HSE06+D3(BJ)//r²SCAN+rVV10 run on a 2-atom Re cluster on bare InP(110), lowest form found, including any reaction with the surface (remark: the same calculation in r2SCAN+rVV10 missed its lab check; may include a change of the surface itself; an atom lies within the surface; it reacts with the surface, and a lower structure may well be missing) finished: energy per atom to break the cluster up completely into isolated adatoms on the surface = 1.18 eV, E_bind per atom, free-atom reference (positive = stable) = 5.10 eV